Computed values

Formula  Space group  Method  Result
Ca2BiPdO6  P21/c, monoclinic  r²SCAN  electrons per atom (filled shells, Bi 6s) 1.2; band centre from the Fermi level (filled shells, Bi 6s) -9.65 eV; electrons per atom (filled shells, Bi 6p) 1.2; band centre from the Fermi level (filled shells, Bi 6p) -5.39 eV; electrons per atom (filled shells, Pd 4d) 8.0; band centre from the Fermi level (filled shells, Pd 4d) -4.03 eV
Cu2Zn6Al  C2/m, monoclinic  r²SCAN  electrons per atom (filled shells, Cu 3d) 9.8; band centre from the Fermi level (filled shells, Cu 3d) -3.73 eV; electrons per atom (filled shells, Zn 3d) 10; band centre from the Fermi level (filled shells, Zn 3d) -8.06 eV; electrons per atom (filled shells, Al 3p) 3.1; band centre from the Fermi level (filled shells, Al 3p) -4.50 eV
CoNi2Rh  I-4m2, tetragonal  r²SCAN  electrons per atom (filled shells, Co 3d) 7.6; band centre from the Fermi level (filled shells, Co 3d) -3.04 eV; electrons per atom (filled shells, Ni 3d) 8.8; band centre from the Fermi level (filled shells, Ni 3d) -2.24 eV; electrons per atom (filled shells, Rh 4d) 8.4; band centre from the Fermi level (filled shells, Rh 4d) -3.20 eV
Ti2Mo4Ge3C3  C2/c, monoclinic  r²SCAN  electrons per atom (filled shells, Ge 4p) 2.8; band centre from the Fermi level (filled shells, Ge 4p) -3.57 eV; electrons per atom (filled shells, C 2p) 3.2; band centre from the Fermi level (filled shells, C 2p) -5.01 eV